CHCCHCCHCHO* + O* → CHCCHCCHCO* + OH* on Ru(0001) by r2SCAN+rVV10//rev-vdW-DF2 (remark: not checked against measurements) -> energy of reaction with all species adsorbed separately 0.34 eV